First-principles data

When a film of tetragonal trinickel phosphide (110) on orthorhombic tin monosulfide (100) is calculated with r²SCAN+rVV10 with HSE06 band edges (remark: this method failed a lab check: a barrier's change between two metals on one substrate), the Schottky barrier height for electrons is 0.41 eV.

We ran r²SCAN+rVV10 with HSE06 band edges on a film of orthorhombic gallium(001) on cubic carbon(111) (remark: this method failed a lab check: a barrier's change between two metals on one substrate) and found that its Schottky barrier height for electrons is 4.11 eV and its Schottky barrier height for holes is 1.20 eV.

We ran r²SCAN+rVV10 with HSE06 band edges on the 1L bismuth oxychloride/gallium(010) interface (remark: this method failed a lab check: a barrier's change between two contacts, against spectra) and found that its Schottky barrier height for electrons is -0.34 eV.

When a film of hexagonal manganese antimonide (10-11) on orthorhombic barium hydride (001) is calculated with r²SCAN+rVV10 with HSE06 band edges (remark: this method failed a lab check: a barrier's change between two metals on one substrate), the Schottky barrier height for electrons is 0.65 eV.

We ran r²SCAN with HSE06 band edges on NiGe on AlGaN2(0001) (remark: this method failed its lab check) and found that its Schottky barrier height for electrons is 1.96 eV and its Schottky barrier height for holes is 2.23 eV.

We ran r²SCAN with HSE06 band edges on zinc sulfide (001) with a niobium nitride overlayer (remark: this method failed a lab check: a barrier's change between two contacts on one III–V crystal; this method failed a lab check: a barrier's change between two nitrides or other such compounds on Si or Ge) and found that its Schottky barrier height for electrons is 0.91 eV and its Schottky barrier height for holes is 2.45 eV.

When monolayer Bi2Se3 on Ti(10-10) is calculated with r²SCAN+rVV10 with HSE06 band edges (remark: the sheet didn't stay whole; this method failed a lab check: a barrier's change between two contacts, against spectra), the Schottky barrier height for electrons is -0.444 eV.

We ran r²SCAN with HSE06 band edges on InAlAs2(001) with a strontium overlayer (remark: this method failed a lab check: a barrier's change between two contacts on one III–V crystal; this method failed a lab check: a barrier's change between two nitrides or other such compounds on Si or Ge) and found that its Schottky barrier height for electrons is 0.14 eV and its Schottky barrier height for holes is 1.22 eV.

We ran r²SCAN with HSE06 band edges on InGaAs2(001) with a tin overlayer (remark: this method failed a lab check: a barrier's change between two contacts on one III–V crystal; this method failed a lab check: a barrier's change between two nitrides or other such compounds on Si or Ge) and found that its Schottky barrier height for electrons is 0.01 eV and its Schottky barrier height for holes is 0.51 eV.

We ran r²SCAN with HSE06 band edges on AlGaN2(0001) with a rhodium silicide overlayer (remark: this method failed its lab check) and found that its Schottky barrier height for electrons is 1.43 eV.

When Lu on ZnS(001) is calculated with r²SCAN with HSE06 band edges (remark: this method failed a lab check: a barrier's change between two contacts on one III–V crystal; this method failed a lab check: a barrier's change between two nitrides or other such compounds on Si or Ge), the Schottky barrier height for electrons is 1.04 eV and the Schottky barrier height for holes is 2.32 eV.

When a film of Pt3Sn(111) on silicon nitride (10−10) (α-silicon nitride structure) is calculated with r²SCAN+rVV10 with HSE06 band edges, the Schottky barrier height for electrons is 4.60 eV.

When monolayer BiOI on TaN(100) is calculated with r²SCAN+rVV10 with HSE06 band edges (remark: this method failed a lab check: a barrier's change between two contacts, against spectra), the Schottky barrier height for electrons is -0.893 eV.

We ran r²SCAN+rVV10 with HSE06 band edges on the 1L bismuth selenide/osmium(10-10) interface (remark: the sheet didn't stay whole; this method failed a lab check: a barrier's change between two contacts, against spectra) and found that its Schottky barrier height for electrons is -0.483 eV.

When Ag(001) on Si3N4(10−10) (α-silicon nitride structure) is calculated with r²SCAN+rVV10 with HSE06 band edges, the Schottky barrier height for electrons is 3.79 eV.

We ran r²SCAN+rVV10 with HSE06 band edges on P-3m1 Co2AlSi2(01-11) on I4mm Pb2ZrTiO6(110) [perovskite (100)] (remark: this method failed a lab check: a barrier's change between two metals on one substrate) and found that its Schottky barrier height for electrons is 0.19 eV.

We ran r²SCAN with HSE06 band edges on InAlAs2(110) with an iridium overlayer (remark: this method failed a lab check: a barrier's change between two contacts on one III–V crystal; this method failed a lab check: a barrier's change between two nitrides or other such compounds on Si or Ge) and found that its Schottky barrier height for electrons is 0.41 eV and its Schottky barrier height for holes is 0.95 eV.

We ran r²SCAN with HSE06 band edges on zinc oxide (10-10) with an erbium dihydride overlayer (remark: this method failed its lab check; 4f levels left out) and found that its Schottky barrier height for electrons is -0.07 eV.

When AlGaN2(10-10) with a PtIn2 overlayer is calculated with r²SCAN with HSE06 band edges (remark: this method failed its lab check), the Schottky barrier height for electrons is 2.01 eV and the Schottky barrier height for holes is 2.17 eV.

We ran r²SCAN+rVV10 with HSE06 band edges on Fm-3m AcH2(111) on R-3 CrGeTe3(0001) (remark: this method failed a lab check: a barrier's change between two metals on one substrate) and found that its Schottky barrier height for electrons is 0.23 eV and its Schottky barrier height for holes is 0.32 eV.

When the 1L bismuth oxybromide/tantalum diselenide interface is calculated with r²SCAN+rVV10 with HSE06 band edges (remark: this method failed a lab check: a barrier's change between two contacts, against spectra), the Schottky barrier height for electrons is 0.615 eV.

When a film of tetragonal niobium arsenide (001) on cubic scandium oxide (100) is calculated with r²SCAN+rVV10 with HSE06 band edges (remark: this method failed a lab check: a barrier's change between two metals on one substrate), the Schottky barrier height for electrons is 3.55 eV and the Schottky barrier height for holes is 2.13 eV.

We ran r²SCAN with hybrid band edges on Si3Ge covered by a-Ti0.9Si0.1O2 (remark: a learned potential made the glass; this method failed its lab check) and found that its conduction band discontinuity (barrier for electrons) is 0.52 eV.

We ran r²SCAN+rVV10 with HSE06 band edges on a film of orthorhombic Ir3Si4(100) on cubic thallium bromide (100) (remark: this method failed a lab check: a barrier's change between two metals on one substrate) and found that its Schottky barrier height for electrons is 0.13 eV.

When InAlAs2(001) with a nickel disilicide overlayer is calculated with r²SCAN with HSE06 band edges (remark: this method failed a lab check: a barrier's change between two contacts on one III–V crystal; this method failed a lab check: a barrier's change between two nitrides or other such compounds on Si or Ge), the Schottky barrier height for electrons is 0.67 eV and the Schottky barrier height for holes is 0.69 eV.

We ran r²SCAN+rVV10 with HSE06 band edges on a film of trigonal Sb2Te(0001) on orthorhombic BaCu2Se2(101) (remark: this method failed a lab check: a barrier's change between two metals on one substrate) and found that its Schottky barrier height for electrons is 0.96 eV and its Schottky barrier height for holes is 0.73 eV.

We ran r²SCAN with HSE06 band edges on TiAl on AlGaSb2(001) (remark: this method failed a lab check: a barrier's change between two contacts on one III–V crystal; this method failed a lab check: a barrier's change between two nitrides or other such compounds on Si or Ge) and found that its Schottky barrier height for electrons is 0.46 eV and its Schottky barrier height for holes is 0.39 eV.

We ran r²SCAN+rVV10 with HSE06 band edges on monolayer Bi2Se3 on Ti3C2Cl2 (remark: this method failed a lab check: a barrier's change between two contacts, against spectra) and found that its Schottky barrier height for electrons is -0.731 eV.

We ran r²SCAN with hybrid band edges on 1L molybdenum diselenide covered by a-Al0.8Ga0.2O1.5 (remark: a learned potential made the glass; this method failed its lab check) and found that its conduction band discontinuity (barrier for electrons) is 0.948 eV.

We ran r²SCAN+rVV10 with HSE06 band edges on a film of tetragonal niobium arsenide (001) on cubic ErAuSn(100) (remark: this method failed a lab check: a barrier's change between two metals on one substrate; 4f levels left out) and found that its Schottky barrier height for electrons is 0.21 eV and its Schottky barrier height for holes is -0.19 eV.

We ran r²SCAN with HSE06 band edges on C49-TiSi2 on In2AsP(110) (remark: this method failed a lab check: a barrier's change between two contacts on one III–V crystal; this method failed a lab check: a barrier's change between two nitrides or other such compounds on Si or Ge) and found that its Schottky barrier height for electrons is 0.00 eV and its Schottky barrier height for holes is 0.75 eV.

When Ga2AsSb(001) with a ditungsten boride overlayer is calculated with r²SCAN with HSE06 band edges (remark: this method failed its lab check), the Schottky barrier height for electrons is 0.10 eV and the Schottky barrier height for holes is 0.31 eV.